Calculated properties

Q: What does r2SCAN meta-GGA give for CuGd2CsS4 (space group Cmcm, no. 63)?
A: The V/N is 24.9 A^3/atom.

Task: estimate the r2SCAN meta-GGA result for Ir2UGe2 (space group P4/nmm, no. 129).
Answer: V/N 17.9 A^3/atom

Q: What does r2SCAN meta-GGA give for Mo16Hf16C31F (space group R3m, no. 160) (no spin)?
A: The V/N is 11.5 A^3/atom.

Q: What does r2SCAN meta-GGA give for Pt12TaMg3 (space group P4/mmm, no. 123)?
A: The V/N is 15.2 A^3/atom.

Task: estimate the r2SCAN+rVV10 result for CuAg2PSe4 (space group I-42m, no. 121).
Answer: V/N 23.0 A^3/atom

Task: estimate the HSE06+D3 result for Mg3TeO6 (space group R-3, no. 148).
Answer: V/N 10.7 A^3/atom

Q: What does r2SCAN+rVV10 give for SrLiP (space group P63/mmc, no. 194)?
A: The V/N is 22.0 A^3/atom.

Q: What does r2SCAN0 give for RuHf7O16 (space group R-3m, no. 166)?
A: The V/N is 10.6 A^3/atom.